With DFT-PBEsol, we obtain for Ga2Al4NAs5 (space group P3m1) a volume per atom of 20.6 Å3/atom.